Calculated properties

r2SCAN predicts that NaAg3HfTe4 (P-43m) has a formation enthalpy of -0.59 eV per atom. optPBE-vdW predicts that Pt$_5$Ni$_3$Si$_4$ (I$\bar{4}$2m) (I$\bar{4}$2m atomic arrangement with 58% mixed pairs) has a formation enthalpy of -0.53 eV per atom.